Q: What does r2SCAN-D4/SMD//B3LYP-D4 give for the Si–Si bond-breaking reaction of NH4⁺/F⁻ with SiH(SiH3)2-SiH3, a cluster model for silicon, in water (associative mechanism, 3 additional explicit waters, preformed etchant complex at 1 mol/L) (remark: this method missed its lab check)?
A: The Gibbs energy change ΔG for forming the prereaction complex from the separated reactants at 25 °C is 26.4 kJ/mol, the G(TS1) − G(separated reactants) for Si–F formation at 25 °C is 73.6 kJ/mol, the free energy of intermediate 1 (adduct) at 25 °C with respect to the separated reactants is 64.2 kJ/mol, the Gibbs energy of the second transition state relative to the separated reactants (Si-O forms and Si-Si breaks, 25 °C) is 131.6 kJ/mol, the relative Gibbs energy ΔG of INT2 (bond cleaved, incoming group bound to the central atom, 25 °C, separated reactants as zero) is 128.3 kJ/mol and the free energy of the H-transfer transition state TS3 relative to the isolated reactants at 25 °C is 119.7 kJ/mol.

Q: What does detailed balance with unit sticking on r2SCAN+rVV10//rev-vdW-DF2 give for adsorbed CHCCCH on Mo(110) (remark: the same calculation in rev-vdW-DF2 missed its lab check on binding energies)?
A: The lg(k_des/s⁻¹) at T = 200 °C is -49.0, the lg(k_des/s⁻¹) at T = 300 °C is -37.2 and the lg(k_des/s⁻¹) at T = 400 °C is -29.0.

Task: estimate the transition-state theory on r2SCAN-D4//PBE0-D3(BJ) with Lindemann falloff result for the gas-phase reaction cyclo[C(CH(CH3)2)CH2CH2CH(CH3)CH2CH] → cyclo[C(CH(CH3)2)CHCH2CH(CH3)CHCH] + H2 (remark: the same calculation in ωB97M-V missed its lab check on main-group rates).
Answer: log10 of the first-order rate constant in s⁻¹ at 300 °C under 100 Pa of N2 -8.5

Q: What does DFT (r2SCAN) give for a freestanding 1.79-nm-thick (100)-oriented thin film of aluminium (space group Fm-3m) (conduction along [011] at 300 K, 9 atomic planes thick) (remark: not checked against measurements)?
A: The width-normalized ballistic conductance at ΔEF = -0.2 eV is 29.6 G₀/nm, the width-normalized ballistic conductance at ΔEF = -0.1 eV is 29.6 G₀/nm, the width-normalized ballistic conductance at ΔEF = +0.1 eV is 31.4 G₀/nm and the width-normalized ballistic conductance at ΔEF = +0.2 eV is 32.3 G₀/nm.

Q: What does LAK give for BaCu (space group P6_3/mmc) (geometry optimized at the r²SCAN level) (remark: without dispersion, so weakly bound layers or chains may lie too far apart)?
A: The vF (Fermi-surface average) is 4.86 ×10⁵ m/s.

Q: What does r2SCAN+rVV10 give for GaMe3 adsorbed on bare hexagonal La2O3(0001) (molecular adsorption, coverage 0.83 nm⁻²)?
A: The net Bader charge of the adsorbate is -0.11 e and the vacuum level shift upon adsorption is 0.30 eV.

Q: What does transition-state theory on optB88-vdW//r2SCAN+rVV10 give for the reaction O-H* + MoO2Cl2 → O-MoO2Cl* + HCl at a full inhibitor layer of butylamine (bound by BuNH2 + OH* → C4H10N* + H2O; 3.6 per nm²) on a-Al2O3 with a surface OH coverage of 7.2 per nm² (10 Pa gas pressure, 1.11 nm² cell) (remark: not checked against measurements; an unconfirmed saddle; one patch of a glass that a learned potential made; the slab has a lower form; with estimated vibrations)?
A: The activation energy of the reaction from the adsorbed state, from the local Arrhenius slope at 400 °C is 0.69 eV, the log10(k/s⁻¹) from the adsorbed state at 400 °C is 8.0, the log10 kr (reverse reaction, kr in s⁻¹) at 400 °C is 11.7 and the log10 of the reaction probability at 400 °C is -2.4.

Task: estimate the B2GP-PLYP-D3(BJ)//ωB97X-D3(BJ) result for the gas-phase dissociation Ru(EtCp)Me(CO)2 → RuMe(CO)2 + EtCp (remark: not checked against measurements).
Answer: ΔE_diss(0 K) 4.66 eV